[r2SCAN+rVV10] ordered Ge0.5Si2.5N4 (#6), O atom occupying a N lattice site (site 6 of 8), 1 of 24 replaced (remark: doubtful): total magnetization of the cell = 0.000 μ_B, largest local magnetic moment (spin contribution) = 0.000 μ_B
[HSE06 hybrid DFT] MnSe (#12), Sb atom occupying a Se lattice site, 1-in-18 doping, with +2% equibiaxial strain parallel to (11-20) (remark: doubtful): total magnetization of the cell = 0.000 μ_B, largest local magnetic moment (spin contribution) = 4.422 μ_B
[DFT (PBE)] In2Ga3AlAs6 (#156), Ge atom occupying an Al lattice site, 1 of 4 replaced (remark: doubtful: the moment doesn't fit the electron count, so bands are partly filled on this k-mesh): total magnetization of the cell = 0.528 μ_B, largest local magnetic moment (spin contribution) = 0.065 μ_B
[DFT (PBE)] PbFe2ZrO6 (#146), neutral Pb antisite on the Fe site (site 2 of 2), 30-site supercell (remark: not the ground state): total magnetization of the cell = 23.71 μ_B, largest local magnetic moment (spin contribution) = 3.625 μ_B
[PBE+D3(BJ)] ordered In0.5Ga0.5AlO3 (#146), Sn atom occupying an In lattice site, 1 of 4 replaced (remark: doubtful): total magnetization of the cell = 0.481 μ_B, largest local magnetic moment (spin contribution) = 0.129 μ_B
[LAK] ScTaO4 (Cmmm), neutral Sc-on-Ta antisite, 24-atom cell (remark: doubtful: the moment doesn't fit the electron count, so bands are partly filled on this k-mesh): total magnetization of the cell = 1.281 μ_B, largest local magnetic moment (spin contribution) = 0.229 μ_B
[rev-vdW-DF2] PbSn2O3 (#129), In atom occupying a Sn lattice site (site 2 of 2), 1 of 8 replaced (remark: doubtful): total magnetization of the cell = 0.304 μ_B, largest local magnetic moment (spin contribution) = 0.062 μ_B
[DFT (PBE)] rutile MnF2 (#136), Cu atom occupying a Mn lattice site, 1 of 8 replaced: total magnetization of the cell = 4 μ_B, largest local magnetic moment (spin contribution) = 4.566 μ_B
[vdW-DF-cx] CuGaSiO4 (#9), Mn atom occupying a Cu lattice site, 1 of 6 replaced (remark: doubtful: the moment doesn't fit the electron count, so bands are partly filled on this k-mesh): total magnetization of the cell = 4.783 μ_B, largest local magnetic moment (spin contribution) = 4.377 μ_B
[r2SCAN meta-GGA] ordered In0.5GaAl0.5O3 (#8), Cd atom occupying a Ga lattice site (site 1 of 2), 1 of 6 replaced: total magnetization of the cell = 1 μ_B, largest local magnetic moment (spin contribution) = 0.181 μ_B
[DFT (PBE)] Cu2ScGaO4 (#164), Hg atom occupying a Sc lattice site, 1 of 4 replaced: total magnetization of the cell = 0.998 μ_B, largest local magnetic moment (spin contribution) = 0.086 μ_B
[r2SCAN meta-GGA] In3GaP4 (P1), Ti substituting for In (site 3 of 3), 1 in 12: total magnetization of the cell = 1 μ_B, largest local magnetic moment (spin contribution) = 0.708 μ_B
[rSCAN] ordered Si0.5Ge0.5 (#51), Ta atom occupying a Si lattice site, 1 of 16 replaced: total magnetization of the cell = 1 μ_B, largest local magnetic moment (spin contribution) = 0.535 μ_B
[DFT (PBE)] Sc4AlInN6 (Cmmm), neutral N vacancy (site 1 of 4), 24-atom cell (remark: doubtful): total magnetization of the cell = 0.101 μ_B, largest local magnetic moment (spin contribution) = 0.012 μ_B
[DFT-LDA] α-Si3N4, neutral missing N atom (site 3 of 4), 28-site supercell (remark: doubtful): total magnetization of the cell = 0.499 μ_B, largest local magnetic moment (spin contribution) = 0.036 μ_B
[LAK] ordered Zr0.25Ti0.75O2 (#6), Nb atom occupying a Ti lattice site (site 3 of 3), 1 of 6 replaced (remark: doubtful: the moment doesn't fit the electron count, so bands are partly filled on this k-mesh): total magnetization of the cell = 0.778 μ_B, largest local magnetic moment (spin contribution) = 0.231 μ_B